First-principles data

| Formula | Space group | System | Functional | Remark | Result | expt. |
|---|---|---|---|---|---|---|
| KCoO2 | #129 | +2% (001) biaxial strain | GGA-PBEsol | not the ground state | largest atomic spin magnetic moment 2.659 μB; total energy per atom referenced to zero strain 6.236 meV/atom; mean in-plane stress σ∥ (positive = tensile) 3.459 GPa | - |
| MoN2F4 | P-1 | +0.8% uniaxial strain along [100] | LDA+SOC | - | largest atomic spin magnetic moment 1.665 μB; largest single-atom μ_orb (magnitude) 0.180 μB | - |
| gadolinium orthovanadate (GdVO4) | #13 | fixed GdTaO4 cell | optB86b-vdW+U | - | largest atomic spin magnetic moment 6.844 μB | - |
| Ti6WO12 | #148 | - | r²SCAN | doubtful: two programs disagree under PBEsol | largest atomic spin magnetic moment 1.158 μB | - |
| manganous oxide (MnO) | #160 | - | TM | - | largest atomic spin magnetic moment 4.169 μB | MnO (Fm-3m): ordered moment 5 μB (for Mn, neutron diffraction) |
| PbFe2I6 | #12 | - | PBEsol+SOC | - | largest atomic spin magnetic moment 3.379 μB; largest single-atom μ_orb (magnitude) 0.166 μB | - |
| VSnS2Se2 | P-3m1 | -1% biaxial strain in the (0001) plane | HSEsol | - | largest atomic spin magnetic moment 1.406 μB | - |
| MoVTe4 | #187 | - | GGA-PBEsol | - | largest atomic spin magnetic moment 1.271 μB | - |
| OsHBr6 | C2/m | at 2 GPa | r2SCAN-L | - | largest atomic spin magnetic moment 1.620 μB | - |
| Na2InRhCl6 | #146 | - | DD-r2SCANH | - | largest atomic spin magnetic moment 1.754 μB | - |
| ferric niobate (FeNbO4) | #22 | - | rev-vdW-DF2 | - | largest atomic spin magnetic moment 3.674 μB | - |
| MnZn2CoSe4 | #111 | ε_[001] = -0.75%, uniaxial | r²SCAN | - | largest atomic spin magnetic moment 4.290 μB; total energy per atom referenced to zero strain 0.192 meV/atom; uniaxial stress σ (positive in tension) -0.357 GPa | - |